Simulation summary

Q: What does DFT-PBE give for Gd3SnC (Pm-3m, no. 221)?
A: The net moment is 4.29 μB per atom.

Q: What does DFT-PBEsol give for antifluorite Mg2Sn (Fm-3m)?
A: The energy of formation is -0.22 eV per atom.
In the lab, it shows a formation enthalpy of -0.278 eV/atom (CaF2 type (C1), 298 K).

Task: estimate the DFT (r2SCAN) result for alpha-Si3N4 (+0.5% (11-20) biaxial strain).
Answer: mean electron mass 0.69 electron masses
As measured, Si3N4 (amorphous) has an electron mass of 0.5 m_e (film, approximate value).

Q: What does DFT-PBEsol give for an ultrathin sheet of HfS2 (under an in-plane biaxial strain of +0.75%)?
A: The electron affinity is 5.17 eV.

Task: estimate the DFT-PBEsol result for TaSbO5 (Pm, no. 6).
Answer: calculated band gap 1.25 eV

Task: estimate the DFT (r2SCAN) result for FePtNi (P3m1).
Answer: density of states within about 0.2 eV of the Fermi level 0.800 states/eV per atom, mean Fermi velocity 4.245 10⁵ m/s, spin polarisation near the Fermi level -59.85 % and largest spin moment on one atom 3.112 μB

Task: estimate the MACE-MPA-0 (machine-learned potential) result for CuPt-ordered In0.5Ga0.5Sb (P = 8 GPa).
Answer: volume 28.8 Å³ per atom

Q: What does DFT-PBEsol give for PbS (Fm-3m, no. 225) (keeping the PbSe lattice)?
A: The mean distance to the nearest neighbour is 3.049 Å and the mean distance from the S site to its 6 nearest neighbours is 3.049 Å.

Task: estimate the vdW-DF-cx result for LiLaPbP2 (Pmmm, no. 47) (-2.25% (001) biaxial strain).
Answer: volume 21.1 Å³ per atom

Q: What does DFT-PBEsol give for Ti2HgN2 (P4mm) (at 10 GPa)?
A: The volume is 14.6 Å³ per atom.

Task: estimate the PBE+D3(BJ) result for ordered CdS0.5Se0.5 (P3m1, no. 156) (+1% uniaxial strain parallel to [0001]).
Answer: volume 26.7 Å³ per atom

Q: What does DFT (r2SCAN) give for Mg3Zn2CdO6 (Pm, no. 6) (-1.6% uniaxial strain parallel to [010])?
A: The volume is 12.5 Å³ per atom.

Task: estimate the SCAN result for LuGa2AlO6 (Cm, no. 8) (remark: doubtful: it includes the strain energy of another functional's geometry).
Answer: energy of formation -2.83 eV per atom

Q: What does DFT (r2SCAN) give for K2Cu2SeTe (P4mm)?
A: The volume is 25.0 Å³ per atom.

Task: estimate the rSCAN result for GeSi2S (Cm, no. 8) (P = 1.5 GPa).
Answer: density of states within about 0.4 eV of the Fermi level 0.167 states/eV per atom

Task: estimate the DFT-PBEsol result for CrFeNi2 (Pmmm).
Answer: density 8.702 g/cm³, mean distance to the nearest neighbour 2.427 Å, lattice constant a 2.459 Å, lattice constant b 3.593 Å, lattice constant c 4.864 Å and mean distance from the Cr site to its 12 nearest neighbours 2.479 Å

Q: What does DFT-PBE give for AgInSeS (I212121, no. 24) (biaxially strained by +2% in the (010) plane, cell otherwise fixed)?
A: The energy relative to the unstrained cell is 6.214 meV/atom and the mean in-plane stress, positive in tension is 1.814 GPa.

Q: What does SevenNet-0 (machine-learned potential) give for Co4GeP (P-6m2, no. 187)?
A: The elastic constant C11 is 20.52 GPa, the elastic constant C12 is 458.6 GPa, the elastic constant C13 is 120.4 GPa, the elastic constant C33 is 290.6 GPa and the elastic constant C44 is 1.33 GPa.

Task: estimate the PBE+D3 result for NaLaO2 (R-3m).
Answer: hole mass (harmonic mean over directions) 1.264 m_e

Q: What does DFT-PBEsol give for LuSr2VO6 (P4/mmm, no. 123)?
A: The volume is 13.1 Å³ per atom.

Q: What does GFN1-xTB (tight binding) give for Ga5AlAs6 (Cm, no. 8)?
A: The shear modulus (Hill average) is 29.16 GPa, the Young's modulus (Hill average) is 74.07 GPa, the Poisson's ratio (Hill average) is 0.270, the Vickers hardness (empirical estimate) is 4.404 GPa, the longitudinal speed of sound in a polycrystal is 4.377 km/s and the transverse speed of sound in a polycrystal is 2.457 km/s.

Task: estimate the PET-OMat-S (machine-learned potential) result for ordered Ga0.8In0.2N (R-3m, no. 166).
Answer: energy of formation 0.06 eV per atom

Q: What does EAM (force field) give for TiW4 (C2/m, no. 12) (-2.25% uniaxial strain parallel to [010])?
A: The energy relative to the unstrained cell is 8.874 meV/atom and the uniaxial stress, positive in tension is -7.711 GPa.

Task: estimate the DFT-PBE result for ordered Sc0.75In0.25N (Cmmm, no. 65).
Answer: calculated smallest direct gap 0.805 eV